Simulation summary

Compound  Space group  System  Theory  Remark  Isotropic ⁶⁹Ga hyperfine coupling a [MHz]  Axial ⁶⁹Ga hyperfine coupling b (A∥ = a + 2b) [MHz]
beta-Ga2O3  C2/m  Fe on Ga's site next to Mg on Ga's site, charge -1, spin 5/2, on the Ga site with 6 O at a mean 2.00 Å and the Ga site with 6 O at a mean 2.00 Å, about C1 symmetry, nucleus: Ga with 4 O at 1.81 to 1.87 Å, 3.26 Å from the atom with the most spin  r2SCAN on HSE06 geometries  the isotropic part lacks core polarization; in a test radical the isotropic part was over 25% off the all-electron value  12.1  1.09
zinc-blende GaAs  F-43m  Cr on Ga's site, charge -1, spin 2, about Cs symmetry, nucleus: Ga with 4 As at 2.41 to 2.46 Å, 4.07 Å from the atom with the most spin  r2SCAN on HSE06 geometries  the isotropic part lacks core polarization; in a test radical the isotropic part was over 25% off the all-electron value  42.9  0.95
Ga1 N1  -  Ga-site Mn, charge +1, spin 3/2, about Cs symmetry, nucleus: Ga with 4 N at 1.93 to 2.00 Å, 3.21 Å from the atom with the most spin, mean of 2 alike  r2SCAN on HSE06 geometries  the isotropic part lacks core polarization; in a test radical the isotropic part was over 25% off the all-electron value  30.0  1.76
Ga1 P1  -  complex of an interstitial H atom and a P vacancy, charge -1, spin 1/2, about Cs symmetry, nucleus: Ga with 1 H at 2.29 Å and 3 P at 2.39 to 2.40 Å, with the most spin  PBEsol on HSE06 geometries  the isotropic part lacks core polarization  2028  60.6